* TiNbRu4 (F-43m): MACE-MPA-0 (machine-learned potential) atomic volume 15.5 Å³ per atom
* MoZrO$_5$ (I4mm): LAK (remark: doubtful) hole conductivity effective mass (directional harmonic mean) 1.587 mₑ
* Ti (Fm-3m): PBEsol+SOC electronic DOS in a window of about ±0.2 eV centered on the Fermi energy 1.717 states/eV per atom, mean Fermi speed 3.399 10⁵ m/s
* Ga$_6$Te$_3$Se$_2$S, free-standing 2D crystal, +6% uniaxial strain along the shortest lattice vector, other dimensions fixed: PBE0 calculated minimum direct band gap 2.223 eV
* La$_2$CdP$_2$Te (P$\bar{6}$m2): PBE stiffness matrix element C44 -3.41 GPa
* monoclinic InSe (C2/m), +0.75% biaxial strain in the (010) plane: PBE+D3(BJ) maximum distance from In to its first-shell neighbors 2.819 Å, ε$_{zz}$ (z normal to the (010) plane) -0.477 %
* Zr$_3$Cl$_4$F$_2$, free-standing 2D crystal: HSE06@PBE E$_{vac}$ − E$_{VBM}$ 4.15 eV
* AlInO$_3$ (R3c): PBEsol hole conductivity effective mass (directional harmonic mean) 2.686 mₑ
* MnBSbO$_5$ (P3$_1$21): PBE+U formation enthalpy -2.02 eV per atom
* Al$_3$Ga$_3$As$_5$P (P3m1): PET-OMat-S (machine-learned potential) formation enthalpy -0.42 eV per atom
* AlIn$_2$N$_3$ (I$\bar{4}$m2): PBEsol calculated bandgap energy 0.37 eV
* ordered In$_{0.5}$Ga$_{0.5}$S (R3m): PBE+D3(BJ) atomic volume 23.7 Å³ per atom
* beta-quartz SiO$_2$, +1.5% (0001) biaxial strain, out-of-plane dimension fixed: PBE0@PBE calculated bandgap energy 8.08 eV [measured: unstrained SiO2 (quartz, P3121): band gap = 9.0 eV (approximate)]
* TaGaC$_2$ (P6$_3$mc): PBEsol density 8.687 g cm⁻³, mean nearest-neighbour (NN) spacing 2.024 Å, unit-cell edge length a 3.440 Å, unit-cell parameter c 10.25 Å, mean distance between the tantalum site and the 4 closest atoms 2.043 Å
* WSe$_2$, free-standing 2D crystal: HSE06 calculated minimum direct band gap 2.188 eV
* IrRuTi$_2$O$_8$ (Cmm2): PBE atomic volume 10.8 Å³ per atom
* NbTaCN (P4/mmm), +3% uniaxial deformation along [001]: PBE atomic volume 11.2 Å³ per atom
* α-MnS (Fm-3m): PBE+U (remark: not the ground state) calculated bandgap energy 0.00 eV
* PtFeLaGe$_2$ (I$\bar{4}$m2), -1.5% (001) biaxial strain: PBE atomic volume 18.9 Å³ per atom
* Si2CN4 (Aea2), +1.2% biaxial strain in the (001) plane: GFN1-xTB (tight binding) E(ε) − E(0) 4.132 meV per atom, direction-averaged in-plane stress σ$_{ip}$ (positive for tension) 3.829 GPa
* PbGeO$_2$ (P4/nmm): vdW-DF-cx formation enthalpy -1.14 eV per atom
* Al$_3$CuRu$_4$Nb$_2$ (Amm2), -0.8% (010) biaxial strain: r2SCAN unit-cell edge length a 3.064 Å, lattice parameter b 4.303 Å, unit-cell parameter c 21.52 Å, density 8.600 g cm⁻³, mean nearest-neighbour (NN) spacing 2.578 Å, shortest Ru–neighbor distance in the first coordination shell 2.552 Å
* ordered Mg$_{0.75}$Zn$_{0.25}$O (P4/mmm): PBEsol (remark: without LO-TO splitting) top zone-centre optical mode 602 1/cm
* ZrPbO$_2$Se (P4mm), -1% (100) biaxial strain: LDA (remark: doubtful) effective mass of electrons 0.66 mₑ